formula; symmetry; functional; density of states within about 0.2 eV of the Fermi level [states/eV per atom]
LiCu2P2; I4/mmm; TPSS; 0.188